DFT results

| Compound | Symmetry | System | Theory | E<sub>vac</sub> − E<sub>F</sub> [eV] |
|---|---|---|---|---|
| hexagonal YPdAl | P-62m | (11-21) surface, ending in Al over Pd | r2SCAN | 4.0 |